Q: What does r2SCAN-D4//PBE0-D3(BJ) give for the gas-phase reaction ZnH2 + HF → ZnHF + H2 (remark: not checked against measurements; the barrier from the reactants' complex may be much higher)?
A: The one-step barrier height in enthalpy at 298 K with respect to the free reactants is 12.4 kJ/mol.

Task: estimate the RPBE//rev-vdW-DF2 result for the reaction IrH(CO)4(g) → Ir(s) + 7/4 C(s) + 2 CO2(g) + 1/4 CH4(g) (remark: this method missed its lab check, putting depositions too far uphill).
Answer: reaction energy from total electronic energies -2.00 eV, reaction Gibbs energy at 200 °C with all gaseous species at partial pressures of 1 bar -2.26 eV, reaction Gibbs energy at 300 °C with all gaseous species at partial pressures of 1 bar -2.33 eV and reaction Gibbs energy at 400 °C with all gaseous species at partial pressures of 1 bar -2.40 eV

Q: What does rev-vdW-DF2 give for one V atom on free-standing monolayer 1H-TaS2 with two S vacancies, one in each face and as close as they can be (at the transition state for passing through)?
A: The distance from the sheet's mid-plane is 0.39 Å, the net atomic charge of V from Bader analysis is 0.56 e, the Hirshfeld spin moment of V is 0.00 μB, the net spin moment is 0 μB, the nearest-neighbour V–Ta distance is 2.38 Å and the nearest-neighbour V–S distance is 2.45 Å.

Q: What does hybrid DFT (HSE06) give for a Sr_Sn center in α-tin monoxide (space group No. 129) (remark: this method missed its lab check)?
A: The only thermodynamically stable charge state is 0.00 e.